Calculated properties

## HfMoN$_2$(11$\bar{2}$0) slab in No. 187, 9.1-Å-thick slab
MACE-MPA-0 (machine-learned potential) results
E$_{surf}$: 1.08 J/m^2

## ZnSnAsP(010) slab in No. 9, 12.2-Å-thick slab
PBEsol results
E$_{surf}$: 0.71 J/m^2